With r2SCAN, we obtain for Ti₃C₂P [P6₃/mmc] a cell volume per atom of 11.8 Å³/atom.

With r2SCAN, we obtain for NbCuO₃ [C2] an incompressibility of 101 GPa.

With PBEsol, we obtain for wurtzite-derived MgGeN₂ a net spin moment of 0.00 μB per atom.

With r2SCAN, we obtain for WSc₂C₂ [C2/c] a surface energy of the most stable facet and termination in the C-rich limit of 1.68 J/m2 and an electron work function for the energetically most favorable surface orientation and termination in the carbon-rich limit of 3.53 eV.

With r²SCAN+rVV10, we obtain for Sm2Se2S [Pnma] (remark: 4f levels left out) a computed bandgap energy of 0.68 eV.

With r2SCAN, we obtain for GaCu₃Nb₂ [P6₃/mmc] an enthalpy of formation of -0.13 eV/atom.

With PBEsol, we obtain for a dilute In solute in HfZr3N2 [P-3m1] a heat of solution of indium on the hafnium sublattice of 1.59 eV, a solution energy of In on the Hf site at saturation of 2.44 eV and a relaxation volume of In on the Hf site of 2.0 Å³.

Calculations on LBO (LiB₃O₅) with r2SCAN yield a computed bandgap energy of 7.17 eV. Experimentally, LiB3O5 (Pna21) has a band gap of 7.78 eV (298 K, direct).

Calculations on MnV₃Ta₂ [R3̄m] with r2SCAN yield an incompressibility of 229 GPa.

With r2SCAN, we obtain for RuLuB₂ [Pnma] a net spin moment of 0.00 μB per atom.

With r2SCAN, we obtain for Hf₃GeN₂ [P6₃/mmc] an elongation of the Wulff shape of 1.31, a flatness of the minimum-surface-energy crystal shape of 1, a fraction of the Wulff shape covered by the predominant {hkl} family of 64 %, a surface energy weighted by Wulff facet area fractions of 1.78 J/m2, an energy of formation of a 5 nm nanocrystal of -1.214 eV/atom and a sphericity (Wulff construction) of 0.93.

Calculations on SnK₂Se₃ [P1̄] with HSE06+D3 yield a computed min. direct gap of 2.67 eV, a bandgap calculated with spin–orbit coupling (SOC) of 2.61 eV, a crystal density of 3.87 g/cm3 and an energy relative to competing phases of 26 meV per atom. Experiment gives SnK2Se3 (P-1) a density of 3.53 g/cm³ (triclinic, single crystal, calculated from X-ray cell).